Simulation summary

Within r²SCAN on r²SCAN+rVV10 geometries, an F atom (in F5W; bonded to W; one of 3 alike) of reacted WF6 (split into F5W (on Al) and F (on Al)) on clean Al(111) surface (coverage 0.91 per nm²) (remark: other products may be lower) is found to have an initial-state Bader charge of F (no core hole) of -0.60 e, a Bader charge of F with the core hole (hole charge included) of 0.02 e, an increase in the adsorbate's Bader electron population with the core hole (an overestimate of the charge transfer) of 0.81 and a difference between the highest and lowest initial-state F 1s shifts of like atoms of 0.07 eV.